CuGeON (#26)
functional: r²SCAN
rms displacement along one axis at 0 K (Cu): 0.046 Å
rms displacement along one axis at 0 K (Ge): 0.035 Å
rms displacement along one axis at 0 K (O): 0.060 Å
rms displacement along one axis at 0 K (N): 0.050 Å

Rb$_2$CaEuSb$_2$ (#115)
functional: r2SCAN+rVV10
rms displacement along one axis at 0 K (Rb): 0.063 Å
rms displacement along one axis at 0 K (Ca): 0.056 Å
rms displacement along one axis at 0 K (Eu): 0.041 Å
rms displacement along one axis at 0 K (Sb): 0.044 Å

B2 CoGa (#221)
functional: r²SCAN
rms displacement along one axis at 0 K (Co): 0.040 Å
rms displacement along one axis at 0 K (Ga): 0.038 Å

InS (#160)
functional: r2SCAN+rVV10
rms displacement along one axis at 0 K (In): 0.052 Å
rms displacement along one axis at 0 K (S): 0.055 Å

Cu2BeGeS4 (I-42m)
functional: r²SCAN
rms displacement along one axis at 0 K (Cu): 0.051 Å
rms displacement along one axis at 0 K (Be): 0.070 Å
rms displacement along one axis at 0 K (Ge): 0.040 Å
rms displacement along one axis at 0 K (S): 0.048 Å

BaMn(SO$_4$)$_2$ (#148)
functional: r2SCAN+U
rms displacement along one axis at 0 K (Ba): 0.039 Å
rms displacement along one axis at 0 K (Mn): 0.046 Å
rms displacement along one axis at 0 K (S): 0.043 Å
rms displacement along one axis at 0 K (O): 0.063 Å

SnSb2Te4 (R-3m)
functional: r2SCAN+rVV10
rms displacement along one axis at 0 K (Sn): 0.047 Å
rms displacement along one axis at 0 K (Sb): 0.045 Å
rms displacement along one axis at 0 K (Te): 0.042 Å

black dioptase (CuSiO3) (R-3)
functional: r²SCAN
rms displacement along one axis at 0 K (Cu): 0.041 Å
rms displacement along one axis at 0 K (Si): 0.042 Å
rms displacement along one axis at 0 K (O): 0.057 Å

ordered In$_{0.25}$Ga$_{0.75}$Sb (#215)
functional: r2SCAN+rVV10
rms displacement along one axis at 0 K (In): 0.042 Å
rms displacement along one axis at 0 K (Ga): 0.046 Å
rms displacement along one axis at 0 K (Sb): 0.039 Å

Ag$_2$ZrTeO$_6$ (#148)
functional: r²SCAN
rms displacement along one axis at 0 K (Ag): 0.043 Å
rms displacement along one axis at 0 K (Zr): 0.033 Å
rms displacement along one axis at 0 K (Te): 0.027 Å
rms displacement along one axis at 0 K (O): 0.059 Å

LiGaBr$_4$ (#14)
functional: r2SCAN+rVV10
rms displacement along one axis at 0 K (Li): 0.114 Å
rms displacement along one axis at 0 K (Ga): 0.049 Å
rms displacement along one axis at 0 K (Br): 0.055 Å

MnCr$_2$O$_8$ (#147)
functional: r2SCAN+U+rVV10
rms displacement along one axis at 0 K (Mn): 0.039 Å
rms displacement along one axis at 0 K (Cr): 0.039 Å
rms displacement along one axis at 0 K (O): 0.063 Å

ordered Ga$_{0.75}$Al$_{0.25}$N (#215)
functional: r²SCAN
rms displacement along one axis at 0 K (Ga): 0.035 Å
rms displacement along one axis at 0 K (Al): 0.042 Å
rms displacement along one axis at 0 K (N): 0.048 Å

Sr$_3$AgSbO$_6$ (#167)
functional: r²SCAN
rms displacement along one axis at 0 K (Ag): 0.048 Å
rms displacement along one axis at 0 K (Sr): 0.040 Å
rms displacement along one axis at 0 K (Sb): 0.030 Å
rms displacement along one axis at 0 K (O): 0.059 Å

YCu$_4$Al$_8$ (#139)
functional: r²SCAN
rms displacement along one axis at 0 K (Y): 0.037 Å
rms displacement along one axis at 0 K (Cu): 0.044 Å
rms displacement along one axis at 0 K (Al): 0.052 Å

MnSeO$_4$ (#63)
functional: r2SCAN+U
rms displacement along one axis at 0 K (Mn): 0.047 Å
rms displacement along one axis at 0 K (Se): 0.037 Å
rms displacement along one axis at 0 K (O): 0.062 Å

NH4Gd(C2O4)2·H2O (P2/c)
functional: r2SCAN+rVV10
rms displacement along one axis at 0 K (N): 0.085 Å
rms displacement along one axis at 0 K (H): 0.150 Å
rms displacement along one axis at 0 K (Gd): 0.034 Å
rms displacement along one axis at 0 K (C): 0.057 Å
rms displacement along one axis at 0 K (O): 0.069 Å

Bi$_2$SnSe$_4$ (#166)
functional: r2SCAN+rVV10
rms displacement along one axis at 0 K (Bi): 0.038 Å
rms displacement along one axis at 0 K (Sn): 0.045 Å
rms displacement along one axis at 0 K (Se): 0.045 Å

clinopyroxene CaMgGe$_2$O$_6$
functional: r²SCAN
rms displacement along one axis at 0 K (Ca): 0.047 Å
rms displacement along one axis at 0 K (Mg): 0.056 Å
rms displacement along one axis at 0 K (Ge): 0.035 Å
rms displacement along one axis at 0 K (O): 0.056 Å

LiInSi$_2$O$_6$ (#15)
functional: r²SCAN
rms displacement along one axis at 0 K (Li): 0.087 Å
rms displacement along one axis at 0 K (In): 0.033 Å
rms displacement along one axis at 0 K (Si): 0.040 Å
rms displacement along one axis at 0 K (O): 0.056 Å

Ca$_3$V$_2$Si$_3$O$_{12}$ (#2)
functional: r2SCAN+U
rms displacement along one axis at 0 K (Ca): 0.046 Å
rms displacement along one axis at 0 K (V): 0.036 Å
rms displacement along one axis at 0 K (Si): 0.039 Å
rms displacement along one axis at 0 K (O): 0.052 Å

Rb$_2$CaH$_4$ (#139)
functional: r²SCAN
rms displacement along one axis at 0 K (Rb): 0.057 Å
rms displacement along one axis at 0 K (Ca): 0.055 Å
rms displacement along one axis at 0 K (H): 0.175 Å

alpha-ZnP$_2$O$_6$
functional: r²SCAN
rms displacement along one axis at 0 K (Zn): 0.043 Å
rms displacement along one axis at 0 K (P): 0.040 Å
rms displacement along one axis at 0 K (O): 0.058 Å

Y$_3$In$_5$O$_{12}$ (#230)
functional: r²SCAN
rms displacement along one axis at 0 K (Y): 0.038 Å
rms displacement along one axis at 0 K (In): 0.034 Å
rms displacement along one axis at 0 K (O): 0.058 Å

alpha-ThC$_2$
functional: r²SCAN
rms displacement along one axis at 0 K (Th): 0.029 Å
rms displacement along one axis at 0 K (C): 0.059 Å

CoIn$_3$ (#136)
functional: r²SCAN
rms displacement along one axis at 0 K (Co): 0.042 Å
rms displacement along one axis at 0 K (In): 0.042 Å

Ca$_5$Sb$_3$ (#193)
functional: r2SCAN+rVV10
rms displacement along one axis at 0 K (Ca): 0.058 Å
rms displacement along one axis at 0 K (Sb): 0.040 Å

SrCa$_2$Bi$_2$ (#164)
functional: r2SCAN+rVV10
rms displacement along one axis at 0 K (Sr): 0.049 Å
rms displacement along one axis at 0 K (Ca): 0.056 Å
rms displacement along one axis at 0 K (Bi): 0.038 Å

BaIn$_2$Te$_2$Se$_2$ (#66)
functional: r2SCAN+rVV10
rms displacement along one axis at 0 K (Ba): 0.044 Å
rms displacement along one axis at 0 K (In): 0.044 Å
rms displacement along one axis at 0 K (Te): 0.043 Å
rms displacement along one axis at 0 K (Se): 0.048 Å

Sr$_2$B$_2$O$_5$ (#14)
functional: r²SCAN
rms displacement along one axis at 0 K (Sr): 0.041 Å
rms displacement along one axis at 0 K (B): 0.055 Å
rms displacement along one axis at 0 K (O): 0.062 Å

brannerite-type MgV$_2$O$_6$
functional: r2SCAN+rVV10
rms displacement along one axis at 0 K (Mg): 0.053 Å
rms displacement along one axis at 0 K (V): 0.040 Å
rms displacement along one axis at 0 K (O): 0.061 Å

LiEuP4O12 (C2/c)
functional: r²SCAN
rms displacement along one axis at 0 K (Li): 0.082 Å
rms displacement along one axis at 0 K (Eu): 0.034 Å
rms displacement along one axis at 0 K (P): 0.042 Å
rms displacement along one axis at 0 K (O): 0.061 Å